First-principles data

HCOOH* → COOH* + H* on Cp-precovered Mo(110) (2.3 Cp/nm²) (cell cross-section 1.75 nm^2) was studied in r²SCAN+rVV10//rev-vdW-DF2 (remark: the same calculation in rev-vdW-DF2 missed its lab check on clean surfaces' barriers), where its activation barrier relative to the adsorbed reactant equals 0.32 eV and its reverse Ea relative to isolated adsorbed products equals 0.96 eV.

the reaction RuO(cymene)* → RuO* + cymene* on Ru(0001) (cymene: p-cymene) was studied in RPBE//rev-vdW-DF2 (remark: only an estimate, as no saddle converged), where its activation barrier relative to the adsorbed reactant equals 1.82 eV.

Within RPBE//rev-vdW-DF2, the reaction CH2NH2* → CH2NH* + H* on Ir(111) is found to have an activation barrier relative to the adsorbed reactant of 1.33 eV.